compound & case & functional & remark & result \\
\hline
GaAs (F-43m) with Sn on 3.12% of the As sites (6.9×10²⁰ cm⁻³) & periodic array of neutral dopants, at the undoped r2SCAN lattice, no spin-orbit coupling & HSE06 on r2SCAN geometries & not checked against measurements & Ω_cell × rms hole–dopant matrix element Mkk′ for k and k′ 0.55 Å⁻¹ apart at 0.27 eV from the band edge 160 eV Å³ \\
ZnTe (F-43m) with P replacing 3.12% of the Te atoms (5.6×10²⁰ cm⁻³) & ordered neutral dopants, r2SCAN+rVV10 lattice parameters of the pristine host, spin-orbit coupling neglected & TASK on r2SCAN geometries & not checked against measurements & Ω_cell × rms hole–dopant matrix element Mkk′ for k and k′ 0.52 Å⁻¹ apart at 0.21 eV from the band edge 34 eV Å³ \\
GaAlAs2 (P-4m2) with Zn on 3.12% of the Al sites (3.4×10²⁰ cm⁻³) & ordered alloy, periodic array of neutral dopants, at the undoped r2SCAN lattice, no spin-orbit coupling & DFT-r2SCAN & not checked against measurements & Ω_cell × rms hole–dopant matrix element Mkk′ for k and k′ 0.48 Å⁻¹ apart at 0.17 eV from the band edge 52 eV Å³ \\
InAlP2 (P-4m2) with Zn on 6.25% of the Al sites (6.8×10²⁰ cm⁻³) & ordered alloy, periodic array of neutral dopants, at the undoped r2SCAN lattice, no spin-orbit coupling & HSE06 on r2SCAN geometries & not checked against measurements & Ω_cell × rms hole–dopant matrix element Mkk′ for k and k′ 0.55 Å⁻¹ apart at 0.19 eV from the band edge 44 eV Å³ \\